Q: What does DFT-r2SCAN give for InCuTeS in P1?
A: The incompressibility is 58 GPa.